First-principles data

According to r2SCAN+rVV10, Hf(OMe)4 adsorbed on Mo(110), with half a layer of O in threefold hollows (2×1) (molecularly adsorbed at 0.89 per nm²) has a closest bonding distance of adsorbate O to surface Mo of 2.19 angstrom, a closest bonding distance of adsorbate Hf to surface O of 2.20 angstrom, a maximum change in Hf–O bond length upon adsorption of 0.293 angstrom and a maximum change in C–O bond length upon adsorption of 0.056 angstrom.
At the vdW-DF2 level, O3 on clean β-Mo2N(001) (molecularly adsorbed at 0.69 per nm²) (remark: the surface is metastable, as it has a lower form; at best metastable, as a reacted form is lower in r2SCAN+rVV10) shows a closest bonding distance of adsorbate O to surface Mo of 2.15 angstrom.